{"formula": "Mg2SiGeO6", "sg": "R3", "xc": "PBE0", "remark": "doubtful: it includes the strain energy of another functional's geometry", "enthalpy of mixing ΔH_mix from the R-3 end members MgGeO₃ and MgSiO₃ [meV atom⁻¹]": 6.863}